Simulation summary

Calculations on MoO2Cl2 on the bare NiAl(110) surface (coverage 1.08 × 10¹⁴ cm⁻², molecular state) with vdW-DF2 yield a minimum Mo-Ni distance between adsorbate Mo and surface Ni of 2.32 Å.